Ga9Ni13 in C2/m was studied in r²SCAN, where its interband imaginary permittivity ε″ at 3 eV equals 8.1 and its interband imaginary permittivity ε″ at 5 eV equals 11.